Calculated properties

amorphous MgAl2O4, reaction Mg-O + H2O → Mg-OH + H-O of one molecule with one Mg-O bond, at one 2.2 Å bond picked as typical, with the attacked Mg bonded to 5 O, and the leaving O to 2 Al and 2 Mg at angles of 90°, 95° and 106° to the bond by r2SCAN+rVV10 (remark: not checked against measurements; a learned potential made the glass; other bonds change too; the search is unsure in glasses with a metal) -> energy of the molecular precursor state relative to the gas-phase molecule plus the empty glass 0.84 eV
organosilicate glass (SiCOH) with 25% of the bridging O atoms replaced by CH2 (Si32C16O48H32 supercell), reaction Si-O + HF → Si-F + H-O of one molecule with one Si-O bond, single site chosen for a low-energy product: bond length 1.62 Å, Si under attack with 4 O neighbors, departing O with 2 Si neighbors and a bond angle of 162° by r2SCAN+rVV10 (remark: not checked against measurements; the glass is a bond-switching model) -> energy of the molecular precursor state relative to the gas-phase molecule plus the empty glass -0.44 eV
Si-rich hydrogenated amorphous silicon nitride (a-SiN:H, 13 at.% H, Si52N56H16 supercell), reaction Si-N + H2O → Si-OH + H-N of one molecule with one Si-N bond, at one 1.75 Å bond picked for a low transition state, with the attacked Si bonded to 3 N and 1 Si, and the leaving N to 1 H and 2 Si at angles of 109° and 123° to the bond by r2SCAN on r2SCAN+rVV10 geometries (remark: not checked against measurements; the glass is a bond-switching model) -> energy of the molecular precursor state relative to the gas-phase molecule plus the empty glass -0.35 eV
a-SiCN:H (39 at.% H, Si36N22C28H54), reaction Si-CH3 + NH3 → Si-NH2 + CH4 of one molecule with one Si-CH3 bond, a single typical 1.87 Å bond between the attacked Si (bound to 2 N, 2 C) and the leaving C (bound to 3 H, 1 Si, angles to the bond 110°, 111°, 113°) by r2SCAN+rVV10 (remark: not checked against measurements; the glass is a bond-switching model) -> energy of the molecular precursor state relative to the gas-phase molecule plus the empty glass 0.26 eV
amorphous C96H54 (a-C:H, [H] = 36 at.%), reaction C=C + HF → C(F)-CH of one molecule with one C=C bond, at one 1.37 Å bond picked for a low product, with the attacked C bonded to 1 H and 2 C, and the double bond's other C to 3 C at angles of 108° and 127° to the bond by rev-vdW-DF2 on r2SCAN+rVV10 geometries (remark: not checked against measurements; the glass is a bond-switching model) -> energy of the molecular precursor state relative to the gas-phase molecule plus the empty glass -0.34 eV
a-Hf2Si2O5N2, reaction Si-N + NH3 → Si-NH2 + H-N of one molecule with one Si-N bond, for a single 1.78 Å bond selected for its low transition-state energy, attacked Si coordinated by 2 O and 2 N, leaving N by 1 Si and 3 Hf at 98°, 112° and 136° to that bond by r2SCAN on r2SCAN+rVV10 geometries (remark: not checked against measurements; a learned potential made the glass; other bonds change too; the search is unsure in glasses with a metal) -> energy of the molecular precursor state relative to the gas-phase molecule plus the empty glass -0.27 eV
B-doped silica glass with B/Si = 4/15 (simulated as Si30B8O72), reaction B-O + H2O → B-OH + H-O of one molecule with one B-O bond, at a single typical bond 1.36 Å long, where the attacked boron has 3 B–O bonds and the leaving oxygen has 1 O–B and 1 O–Si bonds 150° apart by PBE0-D3(BJ) on r2SCAN+rVV10 geometries (remark: not checked against measurements; the glass is a bond-switching model) -> energy of the molecular precursor state relative to the gas-phase molecule plus the empty glass -0.47 eV
a-GeS2, reaction S-S + HF → S-F + H-S of one molecule with one S-S bond, at one 2.06 Å bond picked for a low transition state, with the attacked S bonded to 2 S, and the leaving S to 1 S and 1 Ge at an angle of 96° to the bond by r2SCAN on r2SCAN+rVV10 geometries (remark: not checked against measurements; a learned potential made the glass) -> energy of the molecular precursor state relative to the gas-phase molecule plus the empty glass -0.23 eV